Compound & Case & Functional & Remark & Result \\
\hline
bare Rh(111) & band of the symmetric Rh-N stretch of N bonded to two C and two Rh (mixed with the motion of the slab's own bonds; one mode per cell) at the reacting site before the step NMe2* + H* → HNMe2 (earlier: HNMe2 dissociates at a bond to H), 1.0 nm² cell & PBEsol & - & mean length of the stretching bonds 2.069 Å \\
α-cristobalite SiO2(101) with 4.9 single silanols per nm² & band of the antisymmetric C-H stretch of CH3 bonded to C (2 modes per cell) at the reacting site before the step O-Ru(EtCp)* + N2H4 → O-Ru(NHNH2)* + EtCpH (earlier: Ru(EtCp)(dmpd) binds at O-H and loses dmpd as Hdmpd; dmpd = 2,4-dimethylpentadienyl), 1.6 nm² cell & r2SCAN+rVV10 & - & mean length of the stretching bonds 1.092 Å; Cartesian force constant between the bond's two atoms (along the bond) 30.0 eV/Å² \\
4H-SiC(0001), with one OH on each top Si atom & band of the symmetric C-H stretch of CH3 bonded to N (6 modes per cell) at the reacting site after the step O-H* + Hf(NMe2)4 → O-Hf(NMe2)3* + HNMe2, 1.0 nm² cell & r2SCAN+rVV10 & an idealized termination; the product may have lower forms & mean length of the stretching bonds 1.102 Å; Cartesian force constant between the bond's two atoms (along the bond) 27.2 eV/Å² \\
bare Mo(110) & band of the symmetric Mo-F stretch of F bonded to three Mo (2 modes per cell) at the reacting site after the step WF5* → WF4* + F* (earlier: WF6 dissociates at its bond to F), 1.1 nm² cell & r2SCAN+rVV10 & other bonds also changed, which the equation doesn't show; the product may have lower forms & mean length of the stretching bonds 2.179 Å; Cartesian force constant between the bond's two atoms (along the bond) 5.7 eV/Å² \\
clean Ru(0001) & band of the C-H stretch of CH bonded to two C and Ru (7 modes per cell) at the reacting site after the step RuCp2 → C10H9Ru* + H* (RuCp2 dissociates at a C-H bond of a ring), A_cell = 1.0 nm² & r2SCAN+rVV10 & the product may have lower forms & mean length of the stretching bonds 1.081 Å; Cartesian force constant between the bond's two atoms (along the bond) 33.7 eV/Å² \\
AlN(10-10) surface with each top-layer Al capped by one NH2 and each top-layer N by one H & band of the symmetric N-H stretch of hydrogen-bonded NH2 bonded to Al and Hf (one mode per cell) at the reacting site after the step N-H* + N-Hf(NH2)3* → (N)2Hf(NH2)2* + NH3 (earlier: HfCl4 binds at N-H and loses Cl as HCl, then NH3 replaces the grafted group's Cl with NH2, releasing HCl (three times)), A_cell = 0.9 nm² & rev-vdW-DF2 & the product may have lower forms & mean length of the stretching bonds 1.035 Å \\
GaN(10-10) surface with each top-layer Ga capped by one NH2 and each top-layer N by one H & band of the N-H stretch of weakly hydrogen-bonded NH bonded to three Ga (one mode per cell) at the reacting site after the step N-H* + SiMe3(NMe2) → N-SiMe3* + HNMe2, A_cell = 1.0 nm² & rev-vdW-DF2 & the product may have lower forms & mean length of the stretching bonds 1.032 Å \\
(0001)-oriented β-Si3N4 with 6.0 NH2 and 6.0 NH surface species per nm² & band of the antisymmetric C-H stretch of CH3 bonded to N (the higher in wavenumber of 2 such; 2 modes per cell) at the reacting site after the step N-Hf(NH2)(NMe2)2* + NH3 → N-Hf(NH2)2(NMe2)* + HNMe2 (earlier: Hf(NMe2)4 binds at N-H and loses NMe2 as HNMe2, then NH3 replaces the grafted group's NMe2 with NH2, releasing HNMe2), A_cell = 1.5 nm² & r2SCAN+rVV10 & the product may have lower forms & mean length of the stretching bonds 1.094 Å; Cartesian force constant between the bond's two atoms (along the bond) 29.2 eV/Å² \\
bare (110) surface of InAs & band of the In-O stretch of O bonded to In and Mo (mixed with the skeletal bend at Mo bonded to As, Cl and two O; skeletal bend at In bonded to three As and O; one mode per cell) at the reacting site after the step MoO2Cl2 → MoO2Cl* + Cl*, A_cell = 1.6 nm² & PBEsol & the product may have lower forms & mean length of the stretching bonds 2.441 Å \\
amorphous InGaZnO4 with 6.9 OH per nm² & band of the Ga-O stretch of O bonded to Ga and Si (one mode per cell) at the reacting site before the step O-SiH2(NHtBu)* + H2O → O-SiH2(OH)* + tBuNH2 (earlier: SiH2(NHtBu)2 binds at O-H and loses NHtBu as tBuNH2), 1.2 nm² cell & rev-vdW-DF2 & one small patch, and a learned potential made the glass & mean length of the stretching bonds 1.805 Å \\
bare Ge(100), with buckled dimers (p(2×2)) & band of the Ge-N stretch of N bonded to two C and Ge (one mode per cell) at the reacting site after the step SiMe3(NMe2) → SiMe3* + NMe2*, 1.3 nm² cell & r2SCAN+rVV10 & the product may have lower forms & mean length of the stretching bonds 1.872 Å; Cartesian force constant between the bond's two atoms (along the bond) 13.8 eV/Å²; share of the named motion in the band 60 % \\
otherwise H-covered Si(001)-2×1 & band of the antisymmetric Si-C stretch of C bonded to four Si (mixed with the rock of SiH3 bonded to C; the higher in wavenumber of 2 such; 2 modes per cell) at the reacting site after the step Si2H6(g) → SiH3* + SiH3* (at the two atoms of one dimer (bare Si and bare C)), 2.4 nm² cell & rev-vdW-DF2 & the product may have lower forms & mean length of the stretching bonds 1.981 Å \\
amorphous HfO2 surface model (OH coverage = 6.7 nm⁻²) & band of the Mo-O stretch of O bonded to Mo (one mode per cell) at the reacting site after the step O-H* + MoO2Cl2 → O-MoO2Cl* + HCl, A_cell = 1.2 nm² & rev-vdW-DF2 & one small patch, and a learned potential made the glass; the product may have lower forms & mean length of the stretching bonds 1.692 Å \\
H2S/zb-ZnS(110) (one molecule per top-layer Zn, 1/3 dissociated into SH and H) & band of the S-H stretch of weakly hydrogen-bonded SH bonded to Zn (one mode per cell), A_cell = 1.2 nm² & rev-vdW-DF2 & - & mean length of the stretching bonds 1.364 Å \\
clean Ir(111) & band of the Ir-C stretch of CH3 bonded to Ir (one mode per cell) at the reacting site after the step SiMe3* → SiMe2* + Me* (earlier: SiMe3(NMe2) dissociates at its bond to NMe2), A_cell = 1.0 nm² & PBEsol & the product may have lower forms & mean length of the stretching bonds 2.108 Å \\
hydroxylated monoclinic ZrO2(001) slab carrying 7.5 bridging OH groups per square nanometer & band of the O-H stretch of OH bonded to two Zr (one mode per cell) at the reacting site after the step O-H* + HfCl4 → O-HfCl3* + HCl, A_cell = 1.1 nm² & r2SCAN+rVV10 & the product may have lower forms & mean length of the stretching bonds 0.961 Å; Cartesian force constant between the bond's two atoms (along the bond) 49.8 eV/Å² \\
NH-terminated TiN(111), with NH occupying all the next-layer N sites & band of the symmetric Mo-O stretch of O bonded to Mo (one mode per cell) at the reacting site after the step N-H* + MoO2Cl2 → N-MoO2Cl* + HCl, A_cell = 0.9 nm² & PBEsol & an idealized termination; the product may have lower forms & mean length of the stretching bonds 1.717 Å \\
hydroxylated α-Al2O3(0001) with a bridging OH density of 15.3 nm⁻² & band of the antisymmetric C-H stretch of CH2 bonded to two C (one mode per cell) at the reacting site after the step Ru(chd)(CO)3 → Ru(chd)(CO)2* + CO (chd = 1,3-cyclohexadiene), A_cell = 1.4 nm² & PBEsol & the product may have lower forms & mean length of the stretching bonds 1.104 Å \\